First-principles data

[r2SCAN+rVV10] YSiTe3 (P-31m, No. 162): rigidity modulus = 14.6 GPa, Young's modulus (Y) = 36.0 GPa, Poisson's ratio = 0.24, crystallographic density D_x = 5.00 g/cm³, modulus of hydrostatic compression = 20.2 GPa, universal anisotropy factor A_U = 2.1